DFT results

## orthorhombic NpBr3 (space group Cmcm)
r²SCAN+rVV10 results
electron affinity EEA of the free-standing monolayer: 4.01 eV
monolayer thickness between outermost atomic centers: 4.41 Å
interlayer spacing in the crystal: 6.31 Å
shortest interlayer contact distance d_min: 3.84 Å

## rhombohedral Sb2Te2S (space group R-3m)
r²SCAN+rVV10 results
electron affinity EEA of the free-standing monolayer: 4.18 eV
monolayer thickness between outermost atomic centers: 6.83 Å
layer strain upon isolation from the bulk: -0.2 %
interlayer spacing in the crystal: 10.02 Å
shortest interlayer contact distance d_min: 4.00 Å

## monoclinic Co2PdTa4S12 (space group C2/m)
r²SCAN+rVV10 results
electron affinity EEA of the free-standing monolayer: 5.82 eV
monolayer thickness between outermost atomic centers: 5.04 Å
interlayer spacing in the crystal: 6.25 Å
shortest interlayer contact distance d_min: 3.32 Å

## monoclinic Gd2Sc2BI5 (space group C2/m)
r²SCAN+rVV10 results
electron affinity EEA of the free-standing monolayer: 3.37 eV
monolayer thickness between outermost atomic centers: 6.30 Å
interlayer spacing in the crystal: 9.12 Å
shortest interlayer contact distance d_min: 3.68 Å

## monoclinic ThSe3 (space group P2_1/m)
r²SCAN+rVV10 results
electron affinity EEA of the free-standing monolayer: 4.62 eV
monolayer thickness between outermost atomic centers: 6.48 Å
interlayer spacing in the crystal: 9.54 Å
shortest interlayer contact distance d_min: 3.91 Å

## monoclinic CoTeCl (space group C2/m)
r²SCAN+rVV10 results
electron affinity EEA of the free-standing monolayer: 4.39 eV
monolayer thickness between outermost atomic centers: 2.67 Å
interlayer spacing in the crystal: 5.85 Å
shortest interlayer contact distance d_min: 3.76 Å

## Y2BiGaS6 (space group P21/m)
r²SCAN+rVV10 results
electron affinity EEA of the free-standing monolayer: 3.61 eV
monolayer thickness between outermost atomic centers: 11.31 Å
interlayer spacing in the crystal: 10.19 Å
shortest interlayer contact distance d_min: 3.18 Å

## rhombohedral PtTi3S8 (space group R-3m)
r²SCAN+rVV10 results
electron affinity EEA of the free-standing monolayer: 5.71 eV
monolayer thickness between outermost atomic centers: 2.84 Å
layer strain upon isolation from the bulk: 0.0 %
interlayer spacing in the crystal: 5.93 Å
shortest interlayer contact distance d_min: 3.67 Å

## rhombohedral CdGa2I6 (space group R3)
r²SCAN+rVV10 results
electron affinity EEA of the free-standing monolayer: 3.79 eV
monolayer thickness between outermost atomic centers: 3.99 Å
layer strain upon isolation from the bulk: 0.3 %
interlayer spacing in the crystal: 7.49 Å
shortest interlayer contact distance d_min: 4.22 Å

## BiOI (space group P4/nmm)
r²SCAN+rVV10 results
electron affinity EEA of the free-standing monolayer: 4.69 eV
monolayer thickness between outermost atomic centers: 6.14 Å
layer strain upon isolation from the bulk: 0.0 %
interlayer spacing in the crystal: 9.24 Å
shortest interlayer contact distance d_min: 4.21 Å

## monoclinic Pb2ZnO2Cl2 (space group C2/m)
r²SCAN+rVV10 results
electron affinity EEA of the free-standing monolayer: 2.33 eV
monolayer thickness between outermost atomic centers: 3.61 Å
interlayer spacing in the crystal: 6.37 Å
shortest interlayer contact distance d_min: 3.53 Å

## GdAt2Cl (space group C2/m)
r²SCAN+rVV10 results
electron affinity EEA of the free-standing monolayer: 4.02 eV
monolayer thickness between outermost atomic centers: 3.77 Å
interlayer spacing in the crystal: 7.09 Å
shortest interlayer contact distance d_min: 4.17 Å

## C20H20N4O18Tb2 (space group P-1)
r²SCAN+rVV10 results
remark: 4f levels left out
electron affinity EEA of the free-standing monolayer: 0.78 eV
monolayer thickness between outermost atomic centers: 12.36 Å
interlayer spacing in the crystal: 8.85 Å
shortest interlayer contact distance d_min: 1.80 Å

## monoclinic C11H16Ag4I4N4 (space group P2/c)
r²SCAN+rVV10 results
electron affinity EEA of the free-standing monolayer: 2.14 eV
monolayer thickness between outermost atomic centers: 5.78 Å
interlayer spacing in the crystal: 6.39 Å
shortest interlayer contact distance d_min: 2.72 Å

## monoclinic Cu3(TeO3)2F2 (space group C2/m)
r²SCAN+rVV10 results
electron affinity EEA of the free-standing monolayer: 4.28 eV
monolayer thickness between outermost atomic centers: 4.75 Å
interlayer spacing in the crystal: 6.39 Å
shortest interlayer contact distance d_min: 2.60 Å

## monoclinic C12H8Eu2N4O14 (space group C2/c)
r²SCAN+rVV10 results
electron affinity EEA of the free-standing monolayer: 5.99 eV
single-layer total magnetization: 6 μB per formula unit
monolayer thickness between outermost atomic centers: 10.94 Å
interlayer spacing in the crystal: 10.21 Å
shortest interlayer contact distance d_min: 1.72 Å

## tetragonal LiY(BH4)4 (space group P-42m)
r²SCAN+rVV10 results
electron affinity EEA of the free-standing monolayer: 2.02 eV
monolayer thickness between outermost atomic centers: 3.63 Å
layer strain upon isolation from the bulk: 0.0 %
interlayer spacing in the crystal: 5.54 Å
shortest interlayer contact distance d_min: 2.51 Å

## KBr2F8 (space group C2/m)
r²SCAN+rVV10 results
electron affinity EEA of the free-standing monolayer: 7.17 eV
single-layer total magnetization: 1 μB per formula unit
monolayer thickness between outermost atomic centers: 3.10 Å
interlayer spacing in the crystal: 5.72 Å
shortest interlayer contact distance d_min: 2.85 Å

## monoclinic MnSn2O2Br2 (space group C2/m)
r²SCAN+U+rVV10 results
electron affinity EEA of the free-standing monolayer: 3.27 eV
monolayer thickness between outermost atomic centers: 3.89 Å
interlayer spacing in the crystal: 6.69 Å
shortest interlayer contact distance d_min: 3.91 Å

## Sn3S4 (space group C2/m)
r²SCAN+rVV10 results
electron affinity EEA of the free-standing monolayer: 4.36 eV
monolayer thickness between outermost atomic centers: 3.27 Å
interlayer spacing in the crystal: 5.97 Å
shortest interlayer contact distance d_min: 3.13 Å

## monoclinic TlSeO2F (space group P2_1/m)
r²SCAN+rVV10 results
electron affinity EEA of the free-standing monolayer: 2.43 eV
monolayer thickness between outermost atomic centers: 4.95 Å
interlayer spacing in the crystal: 6.81 Å
shortest interlayer contact distance d_min: 3.03 Å

## WO2F2 (space group Cmcm)
r²SCAN+rVV10 results
electron affinity EEA of the free-standing monolayer: 5.94 eV
monolayer thickness between outermost atomic centers: 3.61 Å
interlayer spacing in the crystal: 4.17 Å
shortest interlayer contact distance d_min: 2.76 Å

## orthorhombic VS2 (space group Fmm2)
r²SCAN+rVV10 results
electron affinity EEA of the free-standing monolayer: 5.82 eV
single-layer total magnetization: 1 μB per formula unit
monolayer thickness between outermost atomic centers: 2.96 Å
interlayer spacing in the crystal: 6.15 Å
shortest interlayer contact distance d_min: 3.57 Å

## orthorhombic TlTeF5 (space group Pnma)
r²SCAN+rVV10 results
electron affinity EEA of the free-standing monolayer: 2.47 eV
monolayer thickness between outermost atomic centers: 6.64 Å
interlayer spacing in the crystal: 8.28 Å
shortest interlayer contact distance d_min: 2.88 Å

## monoclinic ZrSe2I2 (space group C2/m)
r²SCAN+rVV10 results
electron affinity EEA of the free-standing monolayer: 4.43 eV
monolayer thickness between outermost atomic centers: 4.29 Å
interlayer spacing in the crystal: 7.01 Å
shortest interlayer contact distance d_min: 3.91 Å

## tetragonal TlF (space group P4/nmm)
r²SCAN+rVV10 results
electron affinity EEA of the free-standing monolayer: 2.13 eV
monolayer thickness between outermost atomic centers: 3.19 Å
layer strain upon isolation from the bulk: 0.0 %
interlayer spacing in the crystal: 6.13 Å
shortest interlayer contact distance d_min: 3.71 Å

## hexagonal WSe2 (space group P-6m2)
r²SCAN+rVV10 results
electron affinity EEA of the free-standing monolayer: 3.65 eV
monolayer thickness between outermost atomic centers: 3.33 Å
layer strain upon isolation from the bulk: 0.0 %
interlayer spacing in the crystal: 6.78 Å
shortest interlayer contact distance d_min: 3.76 Å

## tetragonal FrPb2F5 (space group I4/mmm)
r²SCAN+rVV10 results
electron affinity EEA of the free-standing monolayer: 1.36 eV
monolayer thickness between outermost atomic centers: 4.62 Å
layer strain upon isolation from the bulk: -0.2 %
interlayer spacing in the crystal: 6.81 Å
shortest interlayer contact distance d_min: 2.91 Å

## tetragonal PbSe (space group I4/mmm)
r²SCAN+rVV10 results
electron affinity EEA of the free-standing monolayer: 2.94 eV
monolayer thickness between outermost atomic centers: 2.83 Å
layer strain upon isolation from the bulk: 0.3 %
interlayer spacing in the crystal: 6.54 Å
shortest interlayer contact distance d_min: 3.68 Å

## orthorhombic SbOF3 (space group Immm)
r²SCAN+rVV10 results
electron affinity EEA of the free-standing monolayer: 6.76 eV
monolayer thickness between outermost atomic centers: 3.72 Å
interlayer spacing in the crystal: 4.07 Å
shortest interlayer contact distance d_min: 2.79 Å

## monoclinic C6H5Ag2BrO5S (space group P2_1/c)
r²SCAN+rVV10 results
electron affinity EEA of the free-standing monolayer: 2.27 eV
monolayer thickness between outermost atomic centers: 9.28 Å
interlayer spacing in the crystal: 9.34 Å
shortest interlayer contact distance d_min: 1.83 Å

## monoclinic PbLa2I8 (space group C2/m)
r²SCAN+rVV10 results
electron affinity EEA of the free-standing monolayer: 3.77 eV
monolayer thickness between outermost atomic centers: 4.86 Å
interlayer spacing in the crystal: 7.09 Å
shortest interlayer contact distance d_min: 4.13 Å